DFT results

We ran DFT (PBEsol) on Na5InGe2 [P21/m] (under uniaxial strain of +0.8% in the [100] direction) and found that its maximum first-shell bond length around indium is 2.542 Å and its mean strain normal to the load axis is -0.192 %.
We ran DFT (PBEsol) on ordered Mg0.5Zn0.5O [P3m1] (+3% [11-20] uniaxial strain, lateral dimensions fixed) and found that its frequency of the lowest Γ-point optical mode (negative values denote imaginary frequencies) is 131.7 1/cm, its direction-averaged optical dielectric constant is 3.869 and its n_avg (long-wavelength limit, mean over directions) is 1.967.